{"compound": "Al2CS", "space_group": "I-42d, No. 122", "system": "temperature: 300, grain: 20, mass of: Al, mass: 69.7", "method": "Boltzmann equation in r2SCAN, with Al's mass set to 69.7", "share of κ_lat due to interband phonon tunnelling at 300 K (r2SCAN, Boltzmann equation, mass substitution on one element) [%]": 0.55, "Γ_4ph/Γ_total of heat-carrying phonons at 300 K (r2SCAN, BTE, mass of one element changed) [%]": 3.4, "mean free path Λ50 at which the normalized cumulative κ_lat reaches 0.5 (r²SCAN BTE, one element's mass modified, T = 300 K) [nm]": 175.5, "κL along a at 300 K (BTE, r2SCAN, one element's mass modified) [W/m·K]": 31.67, "b-axis lattice thermal conductivity at 300 K (BTE, r2SCAN) with the atomic mass of one element changed [W/m·K]": 31.67, "c-axis lattice thermal conductivity at 300 K from the Boltzmann transport equation in r2SCAN with the atomic mass of one element altered [W/m·K]": 39.53}
{"compound": "PbZrO4", "space_group": "P2/c, No. 13", "system": "temperature: 300, mass of: Pb, mass: 91.2", "method": "Boltzmann equation in r2SCAN, with Pb's mass set to 91.2", "share of κ_lat due to interband phonon tunnelling at 300 K (r2SCAN, Boltzmann equation, mass substitution on one element) [%]": 4.44, "Γ_4ph/Γ_total of heat-carrying phonons at 300 K (r2SCAN, BTE, mass of one element changed) [%]": 3.6, "mean free path Λ50 at which the normalized cumulative κ_lat reaches 0.5 (r²SCAN BTE, one element's mass modified, T = 300 K) [nm]": 32.6, "κL along a at 300 K (BTE, r2SCAN, one element's mass modified) [W/m·K]": 11.11, "b-axis lattice thermal conductivity at 300 K (BTE, r2SCAN) with the atomic mass of one element changed [W/m·K]": 8.25, "c-axis lattice thermal conductivity at 300 K from the Boltzmann transport equation in r2SCAN with the atomic mass of one element altered [W/m·K]": 10.76}
{"compound": "BaTa2O6", "space_group": "Pbam, No. 55", "system": "temperature: 300, mass of: Ba, mass: 87.6", "method": "Boltzmann equation in r2SCAN, with Ba's mass set to 87.6", "share of κ_lat due to interband phonon tunnelling at 300 K (r2SCAN, Boltzmann equation, mass substitution on one element) [%]": 9.97, "Γ_4ph/Γ_total of heat-carrying phonons at 300 K (r2SCAN, BTE, mass of one element changed) [%]": 5.5, "mean free path Λ50 at which the normalized cumulative κ_lat reaches 0.5 (r²SCAN BTE, one element's mass modified, T = 300 K) [nm]": 9.6, "κL along a at 300 K (BTE, r2SCAN, one element's mass modified) [W/m·K]": 3.11, "b-axis lattice thermal conductivity at 300 K (BTE, r2SCAN) with the atomic mass of one element changed [W/m·K]": 2.31, "c-axis lattice thermal conductivity at 300 K from the Boltzmann transport equation in r2SCAN with the atomic mass of one element altered [W/m·K]": 9.74}
{"compound": "Ge2SiSb3", "space_group": "C2/m, No. 12", "system": "temperature: 300, mass of: Sb, mass: 74.9", "method": "Boltzmann equation in r2SCAN+D4, with Sb's mass set to 74.9", "share of κ_lat due to interband phonon tunnelling at 300 K (r2SCAN, Boltzmann equation, mass substitution on one element) [%]": 1.00, "Γ_4ph/Γ_total of heat-carrying phonons at 300 K (r2SCAN, BTE, mass of one element changed) [%]": 7.0, "mean free path Λ50 at which the normalized cumulative κ_lat reaches 0.5 (r²SCAN BTE, one element's mass modified, T = 300 K) [nm]": 84.9, "κL along a at 300 K (BTE, r2SCAN, one element's mass modified) [W/m·K]": 4.39, "b-axis lattice thermal conductivity at 300 K (BTE, r2SCAN) with the atomic mass of one element changed [W/m·K]": 19.41, "c-axis lattice thermal conductivity at 300 K from the Boltzmann transport equation in r2SCAN with the atomic mass of one element altered [W/m·K]": 5.87}
{"compound": "langasite-type Sr3Ga3NbSi2O14", "system": "temperature: 300, mass of: Sr, mass: 137.3", "method": "Boltzmann equation in r2SCAN, with Sr's mass set to 137.3", "share of κ_lat due to interband phonon tunnelling at 300 K (r2SCAN, Boltzmann equation, mass substitution on one element) [%]": 28.19, "Γ_4ph/Γ_total of heat-carrying phonons at 300 K (r2SCAN, BTE, mass of one element changed) [%]": 15.8, "mean free path Λ50 at which the normalized cumulative κ_lat reaches 0.5 (r²SCAN BTE, one element's mass modified, T = 300 K) [nm]": 12.6, "κL along a at 300 K (BTE, r2SCAN, one element's mass modified) [W/m·K]": 1.37, "b-axis lattice thermal conductivity at 300 K (BTE, r2SCAN) with the atomic mass of one element changed [W/m·K]": 1.37, "c-axis lattice thermal conductivity at 300 K from the Boltzmann transport equation in r2SCAN with the atomic mass of one element altered [W/m·K]": 2.02}
{"compound": "Ca3Pb2Ga2SiO12", "space_group": "I41/acd", "system": "temperature: 300, mass of: Pb, mass: 118.7", "method": "Boltzmann equation in r2SCAN, with Pb's mass set to 118.7", "share of κ_lat due to interband phonon tunnelling at 300 K (r2SCAN, Boltzmann equation, mass substitution on one element) [%]": 19.68, "Γ_4ph/Γ_total of heat-carrying phonons at 300 K (r2SCAN, BTE, mass of one element changed) [%]": 4.5, "mean free path Λ50 at which the normalized cumulative κ_lat reaches 0.5 (r²SCAN BTE, one element's mass modified, T = 300 K) [nm]": 43.3, "κL along a at 300 K (BTE, r2SCAN, one element's mass modified) [W/m·K]": 3.66, "b-axis lattice thermal conductivity at 300 K (BTE, r2SCAN) with the atomic mass of one element changed [W/m·K]": 3.66, "c-axis lattice thermal conductivity at 300 K from the Boltzmann transport equation in r2SCAN with the atomic mass of one element altered [W/m·K]": 4.40}
{"compound": "OsAs4", "space_group": "C2/m", "system": "temperature: 300, mass of: Os, mass: 55.8", "method": "Boltzmann equation in r2SCAN, with Os's mass set to 55.8", "share of κ_lat due to interband phonon tunnelling at 300 K (r2SCAN, Boltzmann equation, mass substitution on one element) [%]": 0.17, "Γ_4ph/Γ_total of heat-carrying phonons at 300 K (r2SCAN, BTE, mass of one element changed) [%]": 3.9, "mean free path Λ50 at which the normalized cumulative κ_lat reaches 0.5 (r²SCAN BTE, one element's mass modified, T = 300 K) [nm]": 100.5, "κL along a at 300 K (BTE, r2SCAN, one element's mass modified) [W/m·K]": 31.69, "b-axis lattice thermal conductivity at 300 K (BTE, r2SCAN) with the atomic mass of one element changed [W/m·K]": 32.78, "c-axis lattice thermal conductivity at 300 K from the Boltzmann transport equation in r2SCAN with the atomic mass of one element altered [W/m·K]": 23.16}
{"compound": "La2TeS2", "space_group": "P-3m1, No. 164", "system": "temperature: 300, mass of: Te, mass: 79.0", "method": "Boltzmann equation in r2SCAN+rVV10, with Te's mass set to 79", "share of κ_lat due to interband phonon tunnelling at 300 K (r2SCAN, Boltzmann equation, mass substitution on one element) [%]": 1.00, "Γ_4ph/Γ_total of heat-carrying phonons at 300 K (r2SCAN, BTE, mass of one element changed) [%]": 7.0, "mean free path Λ50 at which the normalized cumulative κ_lat reaches 0.5 (r²SCAN BTE, one element's mass modified, T = 300 K) [nm]": 38.0, "κL along a at 300 K (BTE, r2SCAN, one element's mass modified) [W/m·K]": 4.88, "b-axis lattice thermal conductivity at 300 K (BTE, r2SCAN) with the atomic mass of one element changed [W/m·K]": 4.88, "c-axis lattice thermal conductivity at 300 K from the Boltzmann transport equation in r2SCAN with the atomic mass of one element altered [W/m·K]": 4.76}
{"compound": "ordered GeSe0.5S0.5", "space_group": "Pmc2_1, No. 26", "system": "temperature: 300, mass of: S, mass: 79.0", "method": "Boltzmann equation in r2SCAN+rVV10, with S's mass set to 79", "share of κ_lat due to interband phonon tunnelling at 300 K (r2SCAN, Boltzmann equation, mass substitution on one element) [%]": 3.00, "Γ_4ph/Γ_total of heat-carrying phonons at 300 K (r2SCAN, BTE, mass of one element changed) [%]": 11.0, "mean free path Λ50 at which the normalized cumulative κ_lat reaches 0.5 (r²SCAN BTE, one element's mass modified, T = 300 K) [nm]": 24.9, "κL along a at 300 K (BTE, r2SCAN, one element's mass modified) [W/m·K]": 9.58, "b-axis lattice thermal conductivity at 300 K (BTE, r2SCAN) with the atomic mass of one element changed [W/m·K]": 3.49, "c-axis lattice thermal conductivity at 300 K from the Boltzmann transport equation in r2SCAN with the atomic mass of one element altered [W/m·K]": 1.50}